According to rev-vdW-DF2, Rh(100) with one top-layer Rh atom replaced by Mo (remark: this method missed its lab check on pure metals) has a substitutional formation energy E_form (Mo supplied by solid molybdenum, Rh removed to solid rhodium) of -0.26 eV and an energy of the impurity at this site relative to the same kind of site 3.7 Å deep (negative means more stable here) of 0.56 eV.

At the r2SCAN+rVV10 on rescaled rev-vdW-DF2 geometries level, Zr in place of one Si atom 0.5 Å below the Si-terminated tetragonal MoSi2(112) surface (Zr relaxes off the site) (remark: the same calculation in rev-vdW-DF2 missed its lab check on pure metals) shows a substitutional formation energy E_form (Zr supplied by solid zirconium, Si removed to solid silicon) of -0.31 eV and an energy of the impurity at this site relative to the same kind of site 4.4 Å deep (negative means more stable here) of -1.68 eV.

According to r2SCAN+rVV10 on rescaled rev-vdW-DF2 geometries, O in place of one Si atom 5.4 Å below the Si-terminated C49-TiSi2(021) surface (axes a < c < b) (remark: the same calculation in rev-vdW-DF2 missed its lab check on pure metals; the real surface would probably be partly covered by its own adatoms) has an O_Si defect formation energy with chemical potentials from gas-phase H2O minus H2 for O and the elemental solid for Si of 1.57 eV.

According to r2SCAN+rVV10 on rescaled rev-vdW-DF2 geometries, the NiSi(111) slab with one P atom substituted at the Si site 4.9 Å below its Ni/Si-terminated surface (unit cell with b < a < c) (remark: the same calculation in rev-vdW-DF2 missed its lab check on pure metals) has a substitution energy of P for Si (P referenced to gas-phase PH3 minus 3/2 H2, Si to solid Si) of -0.04 eV.